Computed values

Crystal	Symmetry	Theory	Highest polar LO phonon frequency [cm-1]
MgTiN2	Pnma	DFT-r2SCAN	825
C6H16Cl2N2O3	P21	r2SCAN and r2SCAN+rVV10	3397
AgPSe3F6	C2/m	r2SCAN and r2SCAN+rVV10	868
Sr2BiFeO6	P21/c	r2SCAN+U and HSE06	648
YBi3O6	R-3	DFT-r2SCAN	630
Sr2CaSnSe4	P2/m	r2SCAN and r2SCAN+rVV10	227
europium trichloride	P21/m	PBEsol+U	262
LaBiO2S	P21/m	DFT-r2SCAN	540
Sr3IrO6	R-3	r2SCAN and HSE06	678
Y2CuO4	I4/mmm	r2SCAN and HSE06	701
Zr2FeNiSb2	R3m	DFT-r2SCAN	302
CaGeSeO6	P312	DFT-r2SCAN	769